HSE06@PBE run on CdPb₂Br₆, two-dimensional crystal finished: electron affinity = 3.63 eV
LAK run on GaAlP2 (R3m), (11-20) surface, 5.8 Å film finished: electron affinity = 4.91 eV
PBE+D4 run on Al₅P₂As₃ (100) (Imm2), 4.0 Å thick film finished: electron affinity = 3.85 eV
r2SCAN+D3(BJ) run on zinc-blende CuCl (F-43m), (110) surface, 7.5 Å film finished: electron affinity = 3.43 eV
GGA-PBE run on Ta₂AsP (010) (Imm2), 3.4 Å thick film finished: electron affinity = 4.74 eV
GGA-PBEsol run on Hg₅SSe₄ (11-20) (R3m), 6.5 Å thick film finished: electron affinity = 4.62 eV
PBE0@PBE run on BNbO4 (I41/amd), (110) surface, 4.4 Å film finished: electron affinity = 4.26 eV
r²SCAN run on Sn3SSeTe (P3m1), (11-20) surface, 8.5 Å film finished: electron affinity = 3.68 eV
GGA-PBE run on alpha-quartz silica (0001) (P3₁21), 12.7 Å thick film finished: electron affinity = 4.55 eV [experiment: SiO2 (amorphous): electron affinity = 0.9 eV (298 K)]
r²SCAN run on bulk Janus 3R-MoSSe, two-dimensional crystal, 1L (remark: doubtful) finished: electron affinity = 4.46 eV
GGA-PBEsol run on GeSiN2O (P21), (100) surface, 4.8 Å film finished: electron affinity = 4.18 eV
GGA-PBEsol run on rutile hafnium oxide (001), 8.0 Å thick film finished: electron affinity = 2.06 eV [experiment: HfO2 (phase not stated): electron affinity = 2.5 eV]